r²SCAN+SOC predicts that Zn substituting for Ga (site 1 of 3) in Ba2Pd3Ga4Sn (C222) (1 in 12) (remark: doubtful: a reported test of magnetic order or of stability may not show what is said of it) has an average DOS within approximately ±0.4 eV of the Fermi level of 0.484 states/eV per atom. hybrid DFT (HSE06) gives Rh3Ga4 (R-3m) an average DOS within approximately ±0.4 eV of the Fermi level of 0.353 states/eV per atom. hybrid DFT (HSE06) gives a (001) slab of Cu<sub>2</sub>ZrS<sub>3</sub> (C2/m, No. 12) (film thickness 6.4 Å) an E<sub>surf</sub> of 0.34 J m⁻². mBEEF gives a (010) slab of Ta<sub>2</sub>Mo<sub>2</sub>C<sub>3</sub> (C2/m, No. 12) (film thickness 7.7 Å) (remark: doubtful: it includes the strain energy of another functional's geometry) an E<sub>surf</sub> of 3.04 J m⁻². vdW-DF2 gives a neutral Se-on-Cu antisite (site 2 of 3) in Cu6MnWSe8 (P-4m2) (32-atom cell) a calculated gap between the highest occupied and lowest unoccupied levels of 0.000 eV. DFT-PBEsol predicts that Hf_Dy in L21 DyCu2In (1 out of 8) has a substitution energy E<sub>sub</sub> of -0.18 eV. vdW-DF-cx predicts that Te substituting for Se (site 1 of 5) in Ta2W3S5Se5 (Cm) (1 in 15) (remark: doubtful: it includes the strain energy of another functional's geometry) has a substitution energy E<sub>sub</sub> of 0.93 eV. DFT (r2SCAN) predicts that a (100) slab of Al<sub>3</sub>BP<sub>3</sub>As (Pmm2, No. 25) (film thickness 9.2 Å) has an EA of 4.92 eV.